{"formula": "H2O(ads) → OH(ads) + H(ads) on Mo(110) at a CH2CHCHCH2 precoverage of 1.8 nm⁻²", "case": "periodic surface cell of 1.12 square nanometres", "xc": "harmonic transition-state theory on r2SCAN+rVV10//rev-vdW-DF2", "remark": "the same calculation in rev-vdW-DF2 missed its lab check on clean surfaces' barriers; the layer has a lower arrangement that the search missed; any barrier to entering the layer is left out", "log₁₀ of the reaction probability per gas-surface collision at 300 °C, without blocking by the layer": 0.0}
{"formula": "the reaction N2H4* → 2 NH2* on Ru(10-15) precovered with 1.2 dmbd per nm²", "case": "1.69 nm² cell, dmbd: 2,3-dimethylbutadiene", "xc": "harmonic transition-state theory on rev-vdW-DF2", "remark": "this method missed its lab check on clean surfaces' barriers; any barrier to entering the layer is left out", "log₁₀ of the reaction probability per gas-surface collision at 300 °C, without blocking by the layer": 0.0}
{"formula": "bond cleavage in HCOOH* yielding COOH* and H* on the (111) facet of Rh after preadsorption of 1.9 C5H4Et per nm²", "case": "periodic surface cell of 1.57 square nanometres", "xc": "harmonic transition-state theory on rev-vdW-DF2", "remark": "this method missed its lab check on clean surfaces' barriers; any barrier to entering the layer is left out", "log₁₀ of the reaction probability per gas-surface collision at 300 °C, without blocking by the layer": -2.1}
{"formula": "the reaction Ir(hfac)(CO)2* → Ir(CF3C(O)CC(CF3)O)(CO)2* + H* on Ir(111) precovered with 15.5 Zn per nm²", "case": "1.61 nm² cell, hfac: hexafluoroacetylacetonate", "xc": "harmonic transition-state theory on RPBE//rev-vdW-DF2", "remark": "may be too fast, as any rise to the separated fragments isn't counted", "log10 of the probability of reaction per surface impingement from the gas at 300 °C": -33.1}